DFT results

Crystal	Symmetry	Case	Method	Remark	Isotropic ⁶⁹Ga hyperfine coupling a [MHz]	Axial ⁶⁹Ga hyperfine coupling b (A∥ = a + 2b) [MHz]
wurtzite GaN	P63mc	B on Ga's site next to Fe on Ga's site, charge +1, spin 3, about C1 symmetry, nucleus: Ga with 4 N at 1.94 to 1.96 Å, 3.18 Å from the atom with the most spin	DD-PBE0 on HSE06 geometries	a state with opposed spins is lower; not HSE06's ground state; the isotropic part lacks core polarization	5.68	0.99